Simulation summary

| Compound | System | Theory | Remark | Energy of the solute at its most stable segregation site minus that on a substitutional site in bulk CuAl2 [eV] |
|---|---|---|---|---|
| Ni at an Al site of the [001] Σ5 (310) symmetric tilt grain boundary in θ-CuAl2 | 1 solute atom per 0.91 nm² | DFT-PBEsol | not checked against measurements | -0.94 |